Computed values

With HSE06, we obtain for a Ba dopant on a Ge site (Ba_Ge) in cristobalite-like germanium diselenide (I-42d) (remark: this charge state isn't settled) a nearest-neighbor Ba-Se distance (charge state -2) of 3.03 angstrom and an off-center displacement of Ba (charge state -2) of 0.11 angstrom.